First-principles data

Crystal; Symmetry; Method; Remark; E_mix (ref. AcOBr and AcOCl, both P4/nmm) [meV/atom]
Ac₄O₄Br₃Cl; I4mm; DFT (LDA); doubtful: it includes the strain energy of another functional's geometry; 4.664